Calculated properties

According to HSE06, a gallium-on-indium substitution (Ga_In) in bixbyite In2O3 (charge +1, spin 1/2, on the In site with 6 O at a mean 2.18 Å, about C1 symmetry, nucleus: In with 5 O at 2.09 to 2.19 Å, 2.54 Å from the atom with the most spin) (remark: the isotropic part lacks core polarization) has an isotropic hyperfine coupling constant a_iso for ¹¹⁵In of -225 MHz and a ¹¹⁵In dipolar hyperfine coupling T (A∥ = A_iso + 2T) of -2.37 MHz. According to PBEsol on HSE06 geometries, a vacancy of In next to interstitial H in InGaZnO4 (P2/m) (Ga and Zn ordered in rows, charge -1, spin 1/2, on the In site with 6 O at a mean 2.19 Å, about Cs symmetry, nucleus: In with 6 O at 2.12 to 2.27 Å, 3.99 Å from the atom with the most spin, mean of 2 alike) (remark: the isotropic part lacks core polarization) has an isotropic hyperfine coupling constant a_iso for ¹¹⁵In of -12.9 MHz and a ¹¹⁵In dipolar hyperfine coupling T (A∥ = A_iso + 2T) of 0.16 MHz.